First-principles data

Formula	System	Functional	Remark	E_ads (negative for stable adsorption) [eV]
AlMeCl2 adsorbed on bare C54-TiSi2(001)	0.64 intact molecules per nm²	optB88-vdW	not checked against measurements; the thin slab distorts; counts from the monomer, though the vapour can be largely dimers; the surface is metastable, as it has a lower form; at best metastable, as a reacted form is lower in r2SCAN+rVV10	-2.56